DFT results

With r²SCAN+rVV10, we obtain for RuO4 adsorbed on Cl-terminated α-cristobalite SiO₂(101) (4.9 Cl/nm²) (1.63 nm² cell) (remark: not checked against measurements) an E_ads of the molecule (negative = bound) of -0.40 eV. With optB88-vdW//r²SCAN+rVV10, we obtain for MoCl5 adsorbed on a full inhibitor layer of (dimethylamino)dimethyl(3,3,3-trifluoropropyl)silane (bound by SiMe2(C2H4CF3)(NMe2) → SiC6H13NF3* + CH3*; 1.3 per nm²), less one molecule per cell, on clean (110) surface of tungsten (1.48 nm² cell) (remark: not checked against measurements) an E_ads of the molecule (negative = bound) of -5.77 eV.